Computed values

| Compound | Symmetry | System | Method | Average volume per atom [A^3/atom] |
|---|---|---|---|---|
| Na2YBiTe4 | P2/m | +2% biaxial strain in the (100) plane | DFT (r2SCAN) | 33.3 |